DFT results

Formula & System & Method & Remark & Result \\
\hline
rearranged form of fluorinated monoclinic HfO2(-111), with F, after adsorbing 0.8 HF per nm² & reaction HF(g) → HF(surface, split or whole), 1.31 nm² cell & RPBE//r2SCAN+rVV10 & not checked against measurements; a rebuilt layer, which a real surface needn't reach & average ΔE of reaction over the coverage range from zero to the present coverage -0.44 eV \\
HCl-dosed m-WO$_3$(001), initially clean, at an uptake of 5.5 HCl nm⁻² & reaction HCl(g) → HCl(surface, split or whole), surface unit cell of 1.08 nm² & HSE06//r2SCAN+rVV10 & not checked against measurements & average ΔE of reaction over the coverage range from zero to the present coverage -0.46 eV; coverage-averaged reaction energy, 3.7 nm⁻² → this coverage -0.53 eV \\
initially bare GaAs(110), after adsorbing 5.9 Br per nm² & reaction Br(g) → Br(surface), 1.35 nm² cell & r2SCAN+rVV10 & this method missed its lab check on metals; a rebuilt layer, which a real surface needn't reach & average ΔE of reaction over the coverage range from zero to the present coverage -2.90 eV \\
diamond(100)-(2×1), with one H on each dimer atom, after replacing 1.0 H per nm² by F & reaction H(surface) + HF(g) → F(surface) + H2(g), 1.01 nm² cell & RPBE//r2SCAN+rVV10 & r2SCAN+rVV10 missed its lab check on metals & average ΔE of reaction over the coverage range from zero to the present coverage 0.82 eV \\
Cl-covered Ta(110) at a coverage of 9.8 Cl atoms/nm², starting from the clean surface & reaction Cl(g) → Cl(surface), surface unit cell of 0.92 nm² & rev-vdW-DF2//r2SCAN+rVV10 & r2SCAN+rVV10 missed its lab check & average ΔE of reaction over the coverage range from zero to the present coverage -4.47 eV \\
rearranged form of hydroxylated hexagonal La2O3(0001), with OH, after adsorbing 6.7 HCl per nm² & reaction HCl(g) → HCl(surface, split or whole), 1.20 nm² cell & RPBE//r2SCAN+rVV10 & not checked against measurements; a rebuilt layer, which a real surface needn't reach & coverage-averaged reaction energy, 5.0 nm⁻² → this coverage -0.98 eV \\
initially clean rutile SnO$_2$(110) with 2.3 O atoms per nm² each replaced by 2 F atoms & reaction O(surface) + 2 HF(g) → 2 F(surface) + H2O(g), surface unit cell of 1.29 nm² & RPBE//r2SCAN+rVV10 & not checked against measurements; sensitive to the slab's thickness & average ΔE of reaction over the coverage range from zero to the present coverage -1.47 eV; coverage-averaged reaction energy, 1.6 nm⁻² → this coverage -1.31 eV \\
silicon (100) surface, initially bare with p(2×2) buckled dimers, with 3.4 × 10¹⁴ S atoms/cm² adsorbed & reaction S(g) → S(surface), surface unit cell of 1.18 nm² & HSE06//r2SCAN+rVV10 & r2SCAN+rVV10 missed its lab check on metals; a rebuilt layer, which a real surface needn't reach & average ΔE of reaction over the coverage range from zero to the present coverage -4.62 eV \\
4H-SiC(000$\bar{1}$) surface with every top C atom bearing one H, once 6.1 H/nm² have been adsorbed & reaction H(g) → H(surface), surface unit cell of 0.98 nm² & r2SCAN+rVV10 & this method missed its lab check on metals; a rebuilt layer, which a real surface needn't reach; on the hexagonally stacked one of this polytype's two terraces & average ΔE of reaction over the coverage range from zero to the present coverage -2.26 eV \\
Br-covered Mo(211) at a coverage of 6.2 Br atoms/nm², starting from the clean surface & reaction 1/2 Br2(g) → Br(surface), surface unit cell of 0.97 nm² & r2SCAN+rVV10 & this method missed its lab check; r2SCAN+rVV10's magnetism here may be an artefact & average ΔE of reaction over the coverage range from zero to the present coverage -3.08 eV; coverage-averaged reaction energy, 4.1 nm⁻² → this coverage -2.54 eV \\
hydroxylated monoclinic ZrO$_2$ (001) surface with 7.5 bridging OH/nm², after uptake of 1.9 HCl/nm² & reaction HCl(g) → HCl(surface, split or whole), surface unit cell of 1.07 nm² & rev-vdW-DF2//r2SCAN+rVV10 & not checked against measurements & average ΔE of reaction over the coverage range from zero to the present coverage -1.39 eV; coverage-averaged reaction energy, 0.9 nm⁻² → this coverage -1.41 eV \\
S-covered Rh(100) at a coverage of 7.0 S atoms/nm², starting from the clean surface & reaction 1/2 S2(g) → S(surface), surface unit cell of 1.15 nm² & RPBE//r2SCAN+rVV10 & r2SCAN+rVV10 missed its lab check; its electronic state is in doubt; r2SCAN+rVV10's magnetism here may be an artefact & average ΔE of reaction over the coverage range from zero to the present coverage -2.91 eV; coverage-averaged reaction energy, 3.5 nm⁻² → this coverage -2.73 eV \\
initially bare VN(100), after replacing 6.0 N per nm² by 3 Cl each & reaction N(surface) + 3 HCl(g) → 3 Cl(surface) + NH3(g), 0.67 nm² cell & r2SCAN+rVV10 & not checked against measurements; a rebuilt layer, which a real surface needn't reach; its electronic state is in doubt & average ΔE of reaction over the coverage range from zero to the present coverage -2.36 eV; coverage-averaged reaction energy, 3.0 nm⁻² → this coverage -1.66 eV \\
ZrN (100) surface, bare before adsorption, with 14.3 × 10¹⁴ O atoms/cm² adsorbed & reaction H2O(g) → O(surface) + H2(g), surface unit cell of 0.84 nm² & rev-vdW-DF2//r2SCAN+rVV10 & not checked against measurements; a rebuilt layer, which a real surface needn't reach; the slab may be too thin & average ΔE of reaction over the coverage range from zero to the present coverage -1.15 eV \\
I-covered Ru(0001) at a coverage of 1.3 I atoms/nm², starting from the clean surface & reaction 1/2 I2(g) → I(surface), surface unit cell of 0.76 nm² & rev-vdW-DF2//r2SCAN+rVV10 & r2SCAN+rVV10 missed its lab check & average ΔE of reaction over the coverage range from zero to the present coverage -2.48 eV \\
S-covered Cu(100) at a coverage of 15.8 S atoms/nm², starting from the clean surface & reaction H2S(g) → S(surface) + H2(g), surface unit cell of 1.01 nm² & RPBE//r2SCAN+rVV10 & r2SCAN+rVV10 missed its lab check; a rebuilt layer, which a real surface needn't reach & average ΔE of reaction over the coverage range from zero to the present coverage -0.30 eV \\